Computed values

amorphous phase of In-Ga-Zn-O with 2:1:1 cation stoichiometry, O atom (neighbours Zn at 2.05 Å (which has 4 O), In at 2.15 Å (6 O), In at 2.17 Å (6 O), In at 2.20 Å (3 O); 3.39 Å from the defect) at an O vacancy (charge 0; the missing O was bonded to 1 In and 2 Ga; nearest metals In at 1.5 Å, Ga at 1.7 Å, Ga at 2.8 Å, Zn at 3.2 Å and Zn at 3.3 Å) / LAK with a full core hole on r2SCAN geometries (remark: such values missed their lab check; a learned potential made the glass) / change in oxygen K-edge X-ray absorption onset energy from that of the same atom without the defect: -0.05 eV / O K-edge XAS spectral centroid relative to that of the same atom in the absence of the defect: -0.20 eV
amorphous InGaZnO4 (cooled at 3 K/ps), O atom (of those within 4 Å) whose 1s level changes most at an O vacancy (charge 0) / r2SCAN with half a core hole (remark: such values missed their lab check; a learned potential made the glass; some sites may ionize in a larger cell; some sites include a lasting rearrangement of the glass) / O K-edge onset shift relative to the same atom without the defect, averaged over the 5 sites bonded to 1 In and 2 Ga: -0.45 eV / shift of the O K-edge absorption onset relative to the same atom without the defect, mean over the 6 sites bonded to 1 In, 1 Ga and 1 Zn: -0.61 eV / average shift in the center of gravity of the O K-edge absorption spectrum relative to the same atom without the defect (31 sites): -0.13 eV / shift of the intensity-weighted mean energy of the oxygen K-edge absorption from the same atom's defect-free value, minimum over 31 sites: -0.64 eV / defect-induced shift of the O K-edge XAS centroid for the same atom (highest of 31 sites): 0.33 eV
amorphous In-Ga-O with In:Ga = 1:2, O atom (of a hydroxyl; neighbours Ga at 2.08 Å (which has 5 O), Ga at 2.13 Å (5 O), In at 2.20 Å (6 O); H at 1.000 Å; 1.0 Å from the defect) at interstitial H (charge +1; as a hydroxyl; nearest metals In at 2.5 Å, In at 2.5 Å, In at 2.7 Å, Ga at 2.7 Å and Ga at 2.7 Å) / r2SCAN with half a core hole (remark: such values missed their lab check; a learned potential made the glass) / change in oxygen K-edge X-ray absorption onset energy from that of the same atom without the defect: 1.63 eV / O K-edge XAS spectral centroid relative to that of the same atom in the absence of the defect: 1.23 eV
amorphous In-Ga-Zn oxide (In:Ga:Zn = 2:3:1), O atom (neighbours Ga at 1.76 Å (which has 3 O), In at 2.06 Å (6 O), Zn at 2.17 Å (5 O); 3.11 Å from the defect) at an O vacancy (charge +2; the missing O was bonded to 2 In and 2 Ga; nearest metals Ga at 2.4 Å, In at 2.5 Å, Ga at 2.6 Å, In at 2.9 Å and In at 3.6 Å) / r2SCAN with a full core hole (remark: such values missed their lab check; a learned potential made the glass) / change in oxygen K-edge X-ray absorption onset energy from that of the same atom without the defect: -1.39 eV / O K-edge XAS spectral centroid relative to that of the same atom in the absence of the defect: -0.16 eV
amorphous In-Ga-O with In:Ga = 2:1, O atom (neighbours Ga at 1.84 Å (which has 4 O), In at 2.08 Å (5 O), In at 2.19 Å (5 O); 2.13 Å from the defect) at an O vacancy (charge +2; the missing O was bonded to 2 In and 1 Ga; nearest metals Ga at 2.0 Å, In at 2.3 Å, In at 2.6 Å, Ga at 2.9 Å and Ga at 3.7 Å) / LAK with a full core hole on r2SCAN geometries (remark: such values missed their lab check; a learned potential made the glass) / change in oxygen K-edge X-ray absorption onset energy from that of the same atom without the defect: -0.16 eV / O K-edge XAS spectral centroid relative to that of the same atom in the absence of the defect: -0.39 eV
amorphous phase of In-Ga-Zn-O with 1:4:1 cation stoichiometry, O atom (of a hydroxyl; neighbours Ga at 1.85 Å (which has 4 O), In at 2.11 Å (5 O); H at 1.020 Å; 1.02 Å from the defect) at interstitial H (charge +1; as a hydroxyl; nearest metals In at 2.4 Å, Ga at 2.5 Å, Ga at 2.6 Å, Ga at 2.8 Å and Ga at 3.0 Å) / r2SCAN with a full core hole (remark: such values missed their lab check; a learned potential made the glass) / change in oxygen K-edge X-ray absorption onset energy from that of the same atom without the defect: 2.30 eV / O K-edge XAS spectral centroid relative to that of the same atom in the absence of the defect: 1.49 eV
amorphous In-Zn oxide (In:Zn = 5:1), O atom (neighbours In at 2.02 Å (which has 5 O), In at 2.09 Å (5 O), In at 2.10 Å (3 O); 2.88 Å from the defect) at an O vacancy (charge 0; the missing O was bonded to 1 In and 2 Zn; nearest metals In at 1.7 Å, Zn at 1.7 Å, Zn at 2.6 Å, In at 3.5 Å and In at 3.6 Å) / LAK with a full core hole on r2SCAN geometries (remark: such values missed their lab check; a learned potential made the glass) / change in oxygen K-edge X-ray absorption onset energy from that of the same atom without the defect: -0.12 eV / O K-edge XAS spectral centroid relative to that of the same atom in the absence of the defect: -0.15 eV
amorphous In-Ga-Zn oxide (In:Ga:Zn = 2:1:2), O atom (of a hydroxyl; neighbours Zn at 2.07 Å (which has 4 O), In at 2.27 Å (6 O), In at 2.37 Å (6 O); H at 0.970 Å; 0.97 Å from the defect) at interstitial H (charge +1; as a hydroxyl; nearest metals Zn at 2.4 Å, In at 2.7 Å, In at 2.7 Å, In at 2.8 Å and Zn at 2.9 Å) / LAK with a full core hole on r2SCAN geometries (remark: such values missed their lab check; a learned potential made the glass) / change in oxygen K-edge X-ray absorption onset energy from that of the same atom without the defect: 1.80 eV / O K-edge XAS spectral centroid relative to that of the same atom in the absence of the defect: 0.80 eV